Computed values

RhSbTe in Pmn21 by DFT (r2SCAN) => volumetric mass density 8.42 g cm⁻³, energy relative to competing phases -60 meV atom⁻¹, atomization energy per atom 3.97 eV per atom, D(EF) 0.12 per eV per atom [lab value: RhSbTe (pyrite type): density 8.96 g/cm³ (298 K, X-ray density)]
BiAuO3 in No. 62 by DFT (r2SCAN) => volumetric mass density 10.08 g cm⁻³, atomization energy per atom 3.57 eV per atom